| Crystal | Symmetry | Theory | Mean distance from the B site to its 4 nearest neighbours [Å] |
|---|---|---|---|
| ScGaInBN4 | Pm | r2SCAN | 1.712 |